{"compound": "C12H20N2O2", "space_group": "C2/c", "method": "r2SCAN+rVV10", "effective density of valence states at 300 K [per cm³]": 1.2e+21, "distance to the next valence band of its spin [eV]": 0.00, "distance to the valence top of the other spin [eV]": 1.24}
{"compound": "SrCa7Mn5Ti3O22", "space_group": "P1", "method": "r2SCAN+U", "effective density of valence states at 300 K [per cm³]": 7.4e+19, "distance to the next valence band of its spin [eV]": 0.06, "distance to the valence top of the other spin [eV]": 0.26}